First-principles data

Task: estimate the r²SCAN result for LaZn₅ (space group P6/mmm).
Answer: unscreened free-carrier plasma energy ħω_p 4.32 eV, minimum unscreened plasma energy over polarizations 3.97 eV, lowest plasmon excitation energy 11.59 eV, plasmonic quality factor −ε1/ε2 at 633 nm 0.03, solar absorptance of an opaque sample 37 % and luminous transmittance of a 10 nm thick film 14 %

Task: estimate the r²SCAN result for Ba₄N₁₂Te (space group R3̄).
Answer: unscreened free-carrier plasma energy ħω_p 1.19 eV, minimum unscreened plasma energy over polarizations 1.06 eV, lowest plasmon excitation energy 1.31 eV, width of the transparency window above the plasmon 0.00 eV, solar absorptance of an opaque sample 68 % and luminous transmittance of a 10 nm thick film 68 %